Simulation summary

Formula, Space group, System, Method, Remark, Result, measured
Pt5 Rh1, C2/m, "ε_[100] = +1.2%, uniaxial", SevenNet-0 (machine-learned potential), -, volume 15 Å3/atom, -
Au1 Li1 Nb1, Cmme, -, HISS, -, density of states within about 0.2 eV of the Fermi energy 0.292 states/eV per atom, -
Pb5 S1 Se2 Te2, I4mm, -, GGA-PBEsol, without LO-TO splitting, highest phonon wavenumber at q = 0 (without LO–TO splitting) 194 cm⁻¹, -
Cs2Y2CaMgSe6, Amm2, -, r2SCAN meta-GGA, -, formation energy from the elements -1.9 eV per atom, -
Al1 Ga3 S4 Se4 Sr2, Pm, -, r2SCAN+D4, -, formation energy from the elements -1.4 eV per atom, -
Zr3NiO, Cmcm, "+2% biaxial strain in the (001) plane, other dimensions held", MACE-MPA-0 (machine-learned potential), -, E_strained − E_unstrained 11.56 meV/atom; direction-averaged in-plane stress σip (positive for tension) 5.405 GPa, -
M-type LuTaO4, C2/c, (001) plane strained biaxially by -1.6%, r2SCAN meta-GGA, -, cell length a 6.807 Å; unit-cell edge length b 10.66 Å; c-axis length 5.028 Å; ρ 10.00 g/cm³; mean nearest-neighbour (NN) spacing 1.952 Å; minimum distance from O to its nearest neighbors 1.858 Å, unstrained LuTaO4 (phase not stated): density = 9.75 g/cm³
Co5 Ta1, Cmmm, -, MACE-MPA-0 (machine-learned potential), without LO-TO splitting, highest phonon wavenumber at q = 0 (without LO–TO splitting) 240 cm⁻¹, -
3R-WS2, -, applied [11-20]–[1-100] shear of +2.4%, r2SCAN+D3(BJ), -, E_strained − E_unstrained 3.197 meV/atom; τ 2.375 GPa, -
Hf1 S1, I41md, -, AM05, -, calculated band-gap energy 0.0 eV, -
Ag1 Al1 Co2, P3m1, -, GGA-PBEsol, -, softest optical mode frequency at q = 0 (negative if unstable) 73.68 cm⁻¹, -
B2 Mn2 Pt1, Cmmm, -, r2SCAN meta-GGA, -, net magnetization 1.4 μB per atom, -
Ti2Pt2S6TeSe, Cm, -, MS1, -, electron effective mass 0.58 m0, -
Cu3Au-type MnNi3, -, "ε_[110] = -2%, uniaxial", HSE06 hybrid DFT, -, calculated band-gap energy 0.0 eV, "unstrained MnNi3 (ordered fcc, Pm-3m): band gap = 0 eV (metallic, no gap)"
B1 Ga2 P3, P3m1, -, GGA-PBEsol, -, ρ 3.925 g/cm³; mean nearest-neighbour (NN) spacing 2.156 Å; cell length a 3.630 Å; c-axis length 9.016 Å; d_avg (P site to first-shell neighbours) 2.222 Å, -
Ge1 O8 Si2 Ti1, Immm, -, HSE06 hybrid DFT, -, calculated band-gap energy 3.5 eV, -
Al3 As1 In2 N4, R3m, -, r2SCAN meta-GGA, -, formation energy from the elements -0.7 eV per atom, -
D03-ordered Fe3Al, -, (001) plane strained biaxially by +2%, PBEsol+DMFT, -, calculated band-gap energy 0.0 eV, "unstrained Fe3Al (Fm-3m): band gap = 0 eV (metallic, no gap)"
O2 S1 Sc1 Y1, P4mm, -, r2SCAN meta-GGA, -, εs 13, -
Br1 P1 Zn2, I-42d, "under uniaxial strain of -1.5% in the [001] direction, other dimensions fixed", HSE06 hybrid DFT, -, calculated lowest direct bandgap 2.928 eV, -
YPtNi, Imma, -, DFT-LDA, "doubtful: the average over energy may be far from the value at the Fermi level itself, and can even change the other way", density of states within about 0.2 eV of the Fermi energy 0.553 states/eV per atom, -
F6 In1 Nb1, Fm-3m, -, N12, -, calculated lowest direct bandgap 2.882 eV, -
Cu1 In1 S1 Te1, I212121, -, revM11, -, calculated band-gap energy 5.1 eV, -
Sn3TeSeI2, Cm, -, HSE06 hybrid DFT, -, max. Γ phonon freq. (computed cell) 166.3 cm⁻¹; alloy formation enthalpy from the C2/m parent compounds Sn3Se2I2 and Sn3Te2I2 3.379 meV/atom, -